NdCeLi2O2Te2 (space group P4mm)
functional: r²SCAN shifted to the HSE06 gap
n(0): 2.23
ion-clamped dielectric constant: 4.96
589 nm refractive index: 2.30
birefringence in the long-wavelength limit: 0.073
birefringence value (Δn) at λ = 589 nm: 0.087
direct absorption edge (α = 1 μm⁻¹): 2.85 eV

Y6NiI10 (space group P-1)
functional: r²SCAN+rVV10 shifted to the HSE06 gap
n(0): 2.74
ion-clamped dielectric constant: 7.49
589 nm refractive index: 2.16
birefringence in the long-wavelength limit: 0.127
birefringence value (Δn) at λ = 589 nm: 0.338
direct absorption edge (α = 1 μm⁻¹): 0.99 eV

Sr5GeBi2 (space group Pnma)
functional: r²SCAN shifted to the HSE06 gap+SOC
n(0): 3.57
ion-clamped dielectric constant: 12.7
589 nm refractive index: 3.69
birefringence in the long-wavelength limit: 0.034
birefringence value (Δn) at λ = 589 nm: 0.188
direct absorption edge (α = 1 μm⁻¹): 0.56 eV

ordered Sr0.5Ca0.5I2 (space group P2/m)
functional: r²SCAN+rVV10 shifted to the HSE06 gap
n(0): 1.90
ion-clamped dielectric constant: 3.62
589 nm refractive index: 1.95
birefringence in the long-wavelength limit: 0.021
birefringence value (Δn) at λ = 589 nm: 0.024
Abbe number (νd): 25

TiPuRbBr6 (space group Cc)
functional: r²SCAN+U+rVV10 shifted to the HSE06 gap
n(0): 1.84
ion-clamped dielectric constant: 3.37
589 nm refractive index: 1.67
birefringence in the long-wavelength limit: 0.128
birefringence value (Δn) at λ = 589 nm: 0.248
direct absorption edge (α = 1 μm⁻¹): 1.67 eV

InZnRbBr4 (space group P2_1/m)
functional: r²SCAN+rVV10 shifted to the HSE06 gap
n(0): 1.94
ion-clamped dielectric constant: 3.76
589 nm refractive index: 2.01
birefringence in the long-wavelength limit: 0.056
birefringence value (Δn) at λ = 589 nm: 0.068
Abbe number (νd): 19

Ca3GeBr2 (space group Immm)
functional: r²SCAN+rVV10 shifted to the HSE06 gap
n(0): 2.80
ion-clamped dielectric constant: 7.82
589 nm refractive index: 3.05
birefringence in the long-wavelength limit: 0.336
birefringence value (Δn) at λ = 589 nm: 0.647
direct absorption edge (α = 1 μm⁻¹): 0.79 eV

BiYCaSrO6 (space group P-1)
functional: r²SCAN shifted to the HSE06 gap
n(0): 1.98
ion-clamped dielectric constant: 3.92
589 nm refractive index: 2.03
birefringence in the long-wavelength limit: 0.023
birefringence value (Δn) at λ = 589 nm: 0.024
Abbe number (νd): 25